TaTiW4 in C2/m by N12 (remark: doubtful: it includes the strain energy of another functional's geometry) => formation enthalpy -0.07 eV atom⁻¹
HfMn2Ga4 in Immm by r²SCAN (remark: doubtful) => formation enthalpy -0.23 eV atom⁻¹
YRu4Sn6 in I-42m by PBEsol => formation enthalpy -0.35 eV atom⁻¹
RbZn4P3 in R-3m by PBEsol => formation enthalpy -0.28 eV atom⁻¹
SrAl2P2 in P6_3/mmc by MACE-MPA-0 (machine-learned potential) => formation enthalpy -0.71 eV atom⁻¹
SrPtO3 in Cmcm by revTPSS (remark: doubtful: it includes the strain energy of another functional's geometry) => formation enthalpy -1.51 eV atom⁻¹
Ga2TeS in P-6m2, P3m1 atomic arrangement with 0% mixed pairs by MS2 (remark: doubtful: it includes the strain energy of another functional's geometry) => formation enthalpy -0.45 eV atom⁻¹
TaVO5 in P-1 by PBEsol => formation enthalpy -2.60 eV atom⁻¹
SnZrTiSe6 in Cm by rev-vdW-DF2 => formation enthalpy -0.91 eV atom⁻¹
Pt5SSe8Te in P3m1 by rev-vdW-DF2 => formation enthalpy -0.37 eV atom⁻¹
Ta2TiGe3C6 in P3m1 by PET-MAD-S 1.6 (machine-learned potential) => formation enthalpy 0.14 eV atom⁻¹
Ga2Ge3S3Te3 in R3m by rVV10 => formation enthalpy -0.26 eV atom⁻¹
Ag3BiSe4 in C2/m by r²SCAN => formation enthalpy -0.19 eV atom⁻¹
SrPbMo2O8 in I-4 by HSE06 => formation enthalpy -2.22 eV atom⁻¹
Ga4AlInN6 in R3 by PET-OMat-S+D3(BJ) (machine-learned potential) => formation enthalpy -0.66 eV atom⁻¹
LiRhNiGa in F-43m by TM => formation enthalpy -0.46 eV atom⁻¹